Computed values

Calculations on COOH on Ru(0001) in the presence of preadsorbed Cp (1.9 × 10¹⁴ cm⁻²) (simulation cell of 1.59 nm² in the surface plane) with RPBE//rev-vdW-DF2 (remark: the same calculation in rev-vdW-DF2 missed its lab check on clean surfaces; the clean surface's cell may differ in width) yield a change in adsorption energy from the clean surface (positive if weaker) of 0.07 eV.